Calculated properties

compound	space group	functional	E_f [eV atom⁻¹]
LiCa2AuP2	Pnma	r2SCAN	-1.1
AsSiTa	P4/nmm, #129	optB86b-vdW	-0.5